First-principles data

Compound, Symmetry, Case, Theory, Result
Mg4Te3Se, R3m, at 300 K, r²SCAN+rVV10, cubic forces at classical thermal displacements percent of harmonic 23; four phonon percent of heat carrying phonons scattering 17; tunnelling percent of conductivity 1
Mg2TeSe, P3m1, -, r²SCAN+rVV10, mean phonon frequency (Mg) 236 cm-1; mean phonon frequency (Te) 97 cm-1; mean phonon frequency (Se) 128 cm-1
Mg2Co3O8, P-1, at 300 K, r²SCAN+U, median free path (heat carriers) 56 nm; median speed (heat carriers) 4.5 km/s; median lifetime (heat carriers) 11 ps
inverse perovskite LiBaF3, -, at 300 K, r2SCAN, cubic forces at classical thermal displacements percent of harmonic 15; four phonon percent of heat carrying phonons scattering 11; tunnelling percent of conductivity 10